Computed values

ReRbN₃Cl₅ in Immm, No. 71, element: Re | r2SCAN+U (U by linear response) | r2SCAN+U band gap (own U, no V) 1.93 eV